Computed values

BaSrCu3O5 in C2/m (C2/m order with 100% unlike pairs) was studied in GGA-PBEsol, where its formation energy from the elements equals -1.52 eV per atom. Sc6YGaN8 in C2 was studied in GGA-PBEsol (remark: doubtful: the gap is so narrow that the bands may be inverted), where its direction-averaged hole mass m$_{h}$ (harmonic mean) equals 0.336 m₀. monoclinic HfO2 in P21/c (+1.5% shear strain between [010] and [001]) was studied in DD-RSH-CAM, where its calculated bandgap energy equals 6.72 eV. In experiments on unstrained HfO2 (monoclinic, P21/c), the band gap is 5.7 eV. PdSiS$_{2}$Te in C2/m was studied in HSE, where its calculated minimum direct band gap equals 2.107 eV. the Mn-Ni-Ga compound MnNi$_{5}$Ga$_{4}$ in P4/mmm (at the lattice parameters of MnNi$_{5}$Al$_{4}$) was studied in PBEsol+DMFT, where its maximum long-time d-shell magnetic moment in the paramagnetic phase equals 3.513 Bohr magnetons and its maximum short-time (τ = 0) d-shell moment equals 3.671 Bohr magnetons. potassium tantalum selenide (KTaSe$_{2}$) in P6$_{3}$/mmc was studied in r²SCAN, where its conduction-band effective mass equals 0.70 m₀. the Zr-Pt compound ZrPt$_{7}$ in Fm$\bar{3}$m was studied in PET-OMAD-S (machine-learned potential), where its incompressibility equals 242 GPa. niobium zirconium bismuth phosphide (Nb$_{3}$ZrBi$_{2}$P$_{2}$) in P3m1 was studied in r²SCAN, where its formation energy from the elements equals -0.62 eV per atom.